{"formula": "monoclinic Ti3Nb2C4 (20-3) surface", "sg": "C2/m", "xc": "r2SCAN", "surface energy per unit area [J m-2]": 2.10}
{"formula": "rhombohedral Ge2TeSe (21-34) surface", "sg": "R-3m", "xc": "r2SCAN", "surface energy per unit area [J m-2]": 0.21}
{"formula": "monoclinic In3AsSe3 (201) surface", "sg": "Cm", "xc": "r2SCAN+rVV10", "surface energy per unit area [J m-2]": 0.55}
{"formula": "Zr3PbC", "sg": "Cmcm", "case": "(130) surface", "xc": "r2SCAN", "surface energy per unit area [J m-2]": 1.56}
{"formula": "monoclinic MoRu2 (101) surface", "sg": "C2/m", "xc": "r2SCAN", "surface energy per unit area [J m-2]": 2.78}
{"formula": "tetragonal Hf4TiN4 (310) surface", "sg": "I4/m", "xc": "r2SCAN", "surface energy per unit area [J m-2]": 1.74}
{"formula": "monoclinic Mg4Zn12Te15Se (311) surface", "sg": "Cm", "xc": "r2SCAN", "surface energy per unit area [J m-2]": 0.33}
{"formula": "SrIrGe3", "sg": "I4mm", "case": "(112) surface", "xc": "r2SCAN", "surface energy per unit area [J m-2]": 1.02}